First-principles data

Q: What does SCAN give for GaAl2P3 (space group Cmc2_1, #36) (remark: doubtful: it includes the strain energy of another functional's geometry)?
A: The formation energy is -0.65 eV/atom.

Q: What does DFT (PBEsol) give for ordered Al0.75Ga0.25P0.5Sb0.5 (space group Pm, #6)?
A: The formation energy is -0.24 eV/atom.

Q: What does MACE-MPA-0 (machine-learned potential) give for CaV2B6 (space group Immm, #71)?
A: The formation energy is -0.55 eV/atom.

Q: What does DFT (PBEsol) give for Rb2TaCl6 (space group Fm-3m)?
A: The formation energy is -1.68 eV/atom.
Experimentally, Rb2TaCl6 (phase not stated) has a formation enthalpy of -1669 kJ/mol (single crystal, 298 K).

Task: estimate the mBEEF result for Y3ScAl4 (space group P4/mmm, #123) (remark: doubtful: it includes the strain energy of another functional's geometry).
Answer: formation energy -0.45 eV/atom

Task: estimate the SevenNet-0 (machine-learned potential) result for Ti2In (space group P6_3/mmc, #194).
Answer: formation energy -0.17 eV/atom

Task: estimate the AM05 result for Cs2K4IBr5 (space group Cmmm, #65) (remark: doubtful: it includes the strain energy of another functional's geometry).
Answer: formation energy -1.71 eV/atom

Q: What does PET-OMat-S (machine-learned potential) give for a two-dimensional structure of ordered GeS1.5Se0.5?
A: The formation energy is -0.18 eV/atom.